Y2Sc3N5 [C2/m], -3% uniaxial strain along [100] | PET-OMAD-S (machine-learned potential) | energy difference ΔE with respect to the unstrained lattice 11.41 meV per atom | tension-positive uniaxial stress -9.681 GPa
calcite-type manganese carbonate, -1% (0001) biaxial strain | DFT (PBE) | unit-cell parameter a 4.757 Å | lattice parameter c 15.94 Å | calculated density 3.666 g/cm3 | avg. NN distance rNN 1.478 Å | shortest center-to-vertex distance in the C coordination polyhedron 1.299 Å | d_max from C to its first coordination shell 1.299 Å [experiment: unstrained MnCO3 (rhodochrosite, R-3c): a = 4.74 Å, density 3.6 g/cm³ (mean specific gravity of gem material)]
silicon diselenide (SiSe2) [I-42d], lattice fixed to that of GeSe2 | PBE0@PBE | theoretical minimum direct energy gap 4.125 eV
ordered In0.5Ga0.5S0.25Se0.75, two-dimensional structure, biaxial in-plane strain ε = -1.5% | DFT (PBE) (remark: doubtful) | E_vac − E_VBM 5.94 eV
SnTiBa2O6 [Fm-3m], -0.8% (001) biaxial strain | PBE0 | theoretical minimum direct energy gap 5.490 eV
In2AsN [P-4m2], -1% (001) biaxial strain | DFT (r2SCAN) (remark: doubtful) | mean density of states in a window of roughly ±0.2 eV centred on EF 0.111 states/eV per atom
ordered Hf0.5Ti0.5N [P-6m2], -3% (11-20) biaxial strain, out-of-plane dimension fixed | DFT (LDA) (remark: doubtful) | mean Fermi velocity ⟨vF⟩ 4.555 10⁵ m/s
ordered In0.5Ga0.5S, two-dimensional structure, biaxial in-plane strain ε = -2% | DFT (PBE) | lowest zone-centre optic mode frequency (negative when imaginary) 54.07 cm⁻¹